First-principles data

DFT (PBE) run on rock-salt CaSe (Fm-3m) finished: volume = 26.4 A^3/atom
DFT (PBEsol) run on 3C-SiC (F-43m), +0.8% uniaxial strain along [110] finished: hole eff. mass (directional harmonic avg.) = 0.488 mₑ, E_strained − E_unstrained = 0.774 meV per atom, σ (uniaxial, tension positive) = 3.560 GPa; vs experiment: unstrained SiC (3C, F-43m): hole mass 0.45 m_e